PBEsol (partly with r2SCAN force constants) + T-matrix and Boltzmann transport predicts that Mg on C's site in C in Fd-3m (charge -2, no free-carrier scattering, 1e20 defects/cm³) (remark: the same calculation in r2SCAN missed its lab check on dopants that give free carriers; from a small supercell, whose images affect the defect strongly) has a lattice contribution to thermal conductivity at 300 K including boundary scattering with Lb = 20 nm of 61.9 W/m·K, a lattice contribution to thermal conductivity at 300 K including boundary scattering with Lb = 100 nm of 160 W/m·K and a lattice contribution to thermal conductivity at 300 K including boundary scattering with Lb = 1000 nm of 313 W/m·K. ωB97M-V//r2SCAN+rVV10 predicts that PH3 adsorbed on a-SiO2 with an OH site density of 4.1 sites/nm² (1.45 nm² of surface per supercell) (remark: not checked against measurements; one patch of a glass that a learned potential made; the slab has a lower form) has a molecular adsorption energy, E(surface + molecule) − E(surface) − E(molecule) of -0.46 eV. r2SCAN+rVV10 gives Zr(NEtMe)4 adsorbed on TiN(111), with a full layer of O in the places of the next N, and H on one O in three (coverage 0.62 per nm², intact) (remark: an idealized termination; at best metastable, as a reacted form is lower in r2SCAN+rVV10) a smallest interatomic distance between non-bonded adsorbate C and surface H atoms of 2.19 Å and a largest change in zirconium-nitrogen bond length on adsorption of 0.020 Å. rev-vdW-DF2//r2SCAN+rVV10 gives the reaction ZnEt2 → C4H9Zn* + H* (by C-H scission; ZnEt2 = diethylzinc) on clean Mo(110) (1.12 nm² of surface per supercell) (remark: not checked against measurements; other bonds change too) an E(adsorbed products) − E(separated reactants), with the surface annealed of -2.85 eV. transition-state theory on rev-vdW-DF2//r2SCAN+rVV10 predicts that acetylacetone (enol) adsorbed on AlN(0001), with NH2 on three in four of the top Al atoms and NH3 on the rest (1.00 nm² cell, gas at 10 Pa) (remark: not checked against measurements; the polar slab has an unscreened field) has a log10 of the fractional coverage of physisorbed or chemisorbed intact molecules in equilibrium with the gas at 250 °C, not counting reactions of -8.4. hybrid DFT (HSE06) gives a pair made of a substitutional Ge impurity at the Ga site and interstitial H in wurtzite GaN in #186 (minimum-energy configuration at every charge state) (remark: the pair may not be bound; not checked against measurements) a relaxation volume of the defect with charge +2, electron chemical potential at the VBM of 6.9 Å3, a relaxation volume in charge state +2 with the Fermi level at the conduction band minimum of 19.1 Å3, a dE_f/dε_∥ ((001) biaxial strain, tension positive, charge state +2, EF = E_VBM) of -140 meV/%, a strain sensitivity of the defect formation energy under [100] uniaxial tensile stress, signed minimum over orientations (q = +2, Fermi level at VBM) of -48 meV/% and a maximum strain derivative of the defect formation energy over orientations, uniaxial tension along [100], charge state +2, Fermi level at the VBM of -46 meV/%. TASK gives interstitial H near the interface of pseudomorphic Al0.25Ga0.75N on GaN(0001) (5.2 Å into the Al0.25Ga0.75N from interface 2, the N face, (000-1), of GaN against Al0.25Ga0.75N, bonded to 1 Ga + 1 N at charge +1, bonded to 3 Ga at charge -1) (remark: one site in one model; shallow levels aren't counted) a lowest-energy charge state with the Fermi level at the GaN valence band edge of 1 e and a q (EF at GaN CBM) of -1 e. ωB97X-D3(BJ) gives gaseous C(OH)⁺ (singlet, cation of: hydroxocarbon) a zero-point energy EZP of 0.359 eV. DFT (r2SCAN) predicts that a Si dangling bond (backed by two C and one N) near the interface of nitrided SiO2 on 4H-SiC(11-20) (0.6 Å into the 4H-SiC from interface 2, total charge 0, reaction: Si-H + H2O → Si-OH + H2) (remark: one path at one site in one model; an end point may not be fully relaxed; not checked against measurements) has a forward barrier height of 0.51 eV, a backward barrier of 2.52 eV and an energy of the final state relative to the initial state of -2.01 eV. B2GP-PLYP-D3(BJ)//ωB97X-D3(BJ) gives the gas-phase dissociative electron attachment e⁻ + GeF4(NH3) → GeF3(NH3) + F⁻ (remark: not checked against measurements) a thermochemical reaction threshold ΔE(0 K) of 2.01 eV. r2SCAN+rVV10 predicts that the reaction Si-H + H2S → Si-SH + H2 of one molecule with one Si-H bond in non-crystalline SiCN hydrogenated to 39 at.% H (cell formula Si36N22C28H54) (at one 1.49 Å bond picked as typical, with the attacked Si bonded to H at 1.49, N at 1.73, N at 1.78 and C at 1.95 Å, and the leaving H to 1 Si) (remark: barely checked against measurements; the glass is a bond-switching model; probably about 0.2 eV too low, to judge by coupled cluster on molecules) has a transition-state energy relative to the gas-phase molecule and pristine glass of 1.79 eV and an activation energy Ea from the lowest-energy pre-reaction state at the bond of 2.25 eV. harmonic transition-state theory on RPBE//rev-vdW-DF2 gives the reaction CH3NH* → CH2NH* + H* on Al-terminated γ-TiAl(110) a log10 of the forward rate constant in s⁻¹ at 200 °C of -3.8, a log10 of the forward rate constant in s⁻¹ at 300 °C of -0.9, a log10 of the forward rate constant in s⁻¹ at 400 °C of 1.1 and a common logarithm of the rate constant of the back reaction in s⁻¹ per site, at 300 °C and unit coverages of 4.9.